We ran HSE06 on an Au_C center in cubic diamond (C) (charge -2, spin 1/2, about Cs symmetry, nucleus: C with 4 C at 1.52 to 1.55 Å, 5.35 Å from the atom with the most spin, mean of 2 alike) and found that its carbon-13 contact hyperfine coupling is 25.5 MHz, its axial component b of the carbon-13 hyperfine tensor (A∥ = a + 2b) is 1.90 MHz, its Voronoi spin population of the atom is 0.016 electrons, its l = 0 projected spin population in the atom's PAW sphere is 0.004 electrons and its p contribution to the site's PAW-sphere spin magnetisation is 0.009 electrons.